First-principles data

Within CCSD(T)//ωB97X-D3(BJ), the dipolar dissociation (DD) channel e⁻ + SnH2(C2H4) → H⁻ + [SnH(C2H4)]⁺ + e⁻ (gas phase) (remark: not checked against measurements) is found to have a thermochemical threshold at 0 K of 8.49 eV.
electron attachment to an isolated P(NCO)3 molecule with dissociation into neutral P(NCO)2 and the NCO⁻ anion was studied in PBE0-D3(BJ)//ωB97X-D3(BJ) (remark: not checked against measurements), where its thermochemical threshold at 0 K equals 0.16 eV.
the gas-phase EI fragmentation pathway Cr(PF3)2 + e⁻ → [Cr(PF3)]⁺ + PF3 + 2e⁻ was studied in r²SCAN-D4//ωB97X-D3(BJ) (remark: not checked against measurements), where its thermochemical threshold at 0 K equals 6.83 eV.
the gas-phase ion-pair formation e⁻ + InH(OiPr) → In(OiPr)⁺ + H⁻ + e⁻ was studied in CCSD(T)//ωB97X-D3(BJ) (remark: not checked against measurements), where its thermochemical threshold at 0 K equals 8.43 eV.
the gas-phase dissociative electron attachment e⁻ + SnF3I → SnF2I + F⁻ was studied in ωB97M-V//ωB97X-D3(BJ) (remark: not checked against measurements), where its thermochemical threshold at 0 K equals 1.18 eV.
the gas-phase dissociative electron attachment e⁻ + GaEt3 → GaEt2⁻ + C2H5 was studied in r²SCAN-D4//ωB97X-D3(BJ) (remark: not checked against measurements), where its thermochemical threshold at 0 K equals 1.75 eV.
Within r²SCAN-D4//ωB97X-D3(BJ), the gas-phase dissociative ionization e⁻ + BCl(OEt) → BCl + OEt⁺ (rearranged) + 2 e⁻ (remark: not checked against measurements) is found to have a thermochemical threshold at 0 K of 10.75 eV.
dissociative electron capture by BH yielding B⁻ + H in the gas phase was studied in PBE0-D3(BJ)//ωB97X-D3(BJ) (remark: not checked against measurements), where its thermochemical threshold at 0 K equals 2.88 eV.
electron-impact cracking of FeCl(CO)4 gas to Fe(CO)4⁺ + Cl + 2e⁻ was studied in PBE0-D3(BJ)//ωB97X-D3(BJ) (remark: not checked against measurements; a ground state's spin is unsure), where its thermochemical threshold at 0 K equals 10.36 eV.
the gas-phase EI fragmentation pathway CrO(OH) + e⁻ → [CrO]⁺ + OH + 2e⁻ was studied in B2GP-PLYP-D3(BJ)//ωB97X-D3(BJ) (remark: not checked against measurements; spin-contaminated), where its thermochemical threshold at 0 K equals 13.23 eV.
Within ωB97M-V//ωB97X-D3(BJ), the gas-phase dissociative ionization e⁻ + SnCl2(NMe3) → SnCl(NMe3)⁺ + Cl + 2 e⁻ (remark: not checked against measurements) is found to have a thermochemical threshold at 0 K of 10.10 eV.
dissociative electron attachment to gas-phase Zr(O)H yielding ZrH⁻ + O was studied in ωB97M-V//ωB97X-D3(BJ) (remark: not checked against measurements), where its thermochemical threshold at 0 K equals 7.11 eV.
the gas-phase ion-pair formation e⁻ + ZnMe(nPr) → Zn(nPr)⁺ + CH3⁻ + e⁻ was studied in B2GP-PLYP-D3(BJ)//ωB97X-D3(BJ) (remark: not checked against measurements), where its thermochemical threshold at 0 K equals 9.84 eV.
electron-impact cracking of HfCl3(O2CH) gas to HfCl2(O2CH)⁺ + Cl + 2e⁻ was studied in ωB97M-V//ωB97X-D3(BJ) (remark: not checked against measurements), where its thermochemical threshold at 0 K equals 11.84 eV.
Within B2GP-PLYP-D3(BJ)//ωB97X-D3(BJ), the gas-phase dissociative electron attachment e⁻ + GaMe(dmae) → GaMe + dmae⁻ (dmae: 2-dimethylaminoethoxo) (remark: not checked against measurements) is found to have a thermochemical threshold at 0 K of 1.21 eV.
Within PBE0-D3(BJ)//ωB97X-D3(BJ), the gas-phase dissociative ionization e⁻ + VCl3(NHMe) → VCl2(NHMe)⁺ + Cl + 2 e⁻ (remark: not checked against measurements; the double hybrid and the other functionals disagree) is found to have a thermochemical threshold at 0 K of 11.57 eV.
the gas-phase dissociative electron attachment e⁻ + i-C3F7I → i-C3F7 + I⁻ (parent molecule: heptafluoro-2-iodopropane) was studied in ωB97M-V//ωB97X-D3(BJ) (remark: not checked against measurements), where its thermochemical threshold at 0 K equals -0.84 eV.
Within ωB97M-V//ωB97X-D3(BJ), the gas-phase dissociative ionization e⁻ + Nb(OEt)2 → Nb(OEt)⁺ + OEt + 2 e⁻ (remark: not checked against measurements; a structure keeps a stray imaginary mode) is found to have a thermochemical threshold at 0 K of 11.06 eV.
Within B2GP-PLYP-D3(BJ)//ωB97X-D3(BJ), the gas-phase electron-impact dissociative ionization SeOCl + e⁻ → O⁺ + SeCl + 2e⁻ (remark: not checked against measurements) is found to have a thermochemical threshold at 0 K of 17.53 eV.
Within ωB97M-V//ωB97X-D3(BJ), the gas-phase dissociative ionization e⁻ + SeH(SiMe3) → SeH⁺ + SiMe3 + 2 e⁻ (remark: not checked against measurements) is found to have a thermochemical threshold at 0 K of 13.33 eV.
the gas-phase dissociative electron attachment e⁻ + RhCp(CO)2 → Rh(CO)2⁻ + Cp was studied in B2GP-PLYP-D3(BJ)//ωB97X-D3(BJ) (remark: not checked against measurements), where its thermochemical threshold at 0 K equals 1.57 eV.
Within PBE0-D3(BJ)//ωB97X-D3(BJ), the dipolar dissociation (DD) channel e⁻ + CF3OH → F⁻ + [CF2OH]⁺ + e⁻ (gas phase) (parent molecule: trifluoromethanol) (remark: not checked against measurements) is found to have a thermochemical threshold at 0 K of 9.91 eV.
the gas-phase dissociative ionization e⁻ + Mo(PhEt)2 → Mo(PhEt)⁺ + PhEt + 2 e⁻ (PhEt: ethylbenzene) was studied in PBE0-D3(BJ)//ωB97X-D3(BJ) (remark: not checked against measurements), where its thermochemical threshold at 0 K equals 9.31 eV.
Within CCSD(T)//ωB97X-D3(BJ), the gas-phase electron-impact dissociative ionization RhBr4 + e⁻ → Br⁺ + RhBr3 + 2e⁻ (remark: not checked against measurements; a ground state's spin is unsure) is found to have a thermochemical threshold at 0 K of 13.30 eV.
the gas-phase dissociative ionization e⁻ + Ti(NH2)2(NMe2) → Ti(NH2)2⁺ + NMe2 + 2 e⁻ was studied in PBE0-D3(BJ)//ωB97X-D3(BJ) (remark: not checked against measurements), where its thermochemical threshold at 0 K equals 9.83 eV.
Within CCSD(T)//ωB97X-D3(BJ), electron attachment to an isolated B(NH2)3 molecule with dissociation into neutral B(NH2)2 and the NH2⁻ anion (remark: not checked against measurements) is found to have a thermochemical threshold at 0 K of 4.61 eV.
the gas-phase dissociative ionization e⁻ + CoCl2(tmeda) → CoCl(tmeda) + Cl⁺ + 2 e⁻ (tmeda: tetramethylethylenediamine) was studied in PBE0-D3(BJ)//ωB97X-D3(BJ) (remark: not checked against measurements), where its thermochemical threshold at 0 K equals 17.33 eV.
the gas-phase dissociative electron attachment e⁻ + 1,4-C6H4(NH2)2 → C6H6N⁻ (SMILES Nc1cc[c]cc1) + NH2 (parent molecule: 1,4-diaminobenzene) was studied in r²SCAN-D4//ωB97X-D3(BJ) (remark: not checked against measurements), where its thermochemical threshold at 0 K equals 3.36 eV.
electron-impact cracking of RuCl(OH) gas to Ru(OH)⁺ + Cl + 2e⁻ was studied in ωB97M-V//ωB97X-D3(BJ) (remark: not checked against measurements), where its thermochemical threshold at 0 K equals 11.80 eV.
the gas-phase dissociative electron attachment e⁻ + CH2C≡CH → CHCCH⁻ + H (parent molecule: propargyl radical) was studied in PBE0-D3(BJ)//ωB97X-D3(BJ) (remark: not checked against measurements), where its thermochemical threshold at 0 K equals 2.97 eV.
the dissociation of an isolated AsFBr molecule into AsBr and F⁻ upon capture of a free electron was studied in r²SCAN-D4//ωB97X-D3(BJ) (remark: not checked against measurements), where its thermochemical threshold at 0 K equals 1.06 eV.
Within B2GP-PLYP-D3(BJ)//ωB97X-D3(BJ), the gas-phase dissociative ionization e⁻ + Ni(CO)3(PMe3) → Ni(CO)2(PMe3) + CO⁺ + 2 e⁻ (remark: not checked against measurements) is found to have a thermochemical threshold at 0 K of 15.85 eV.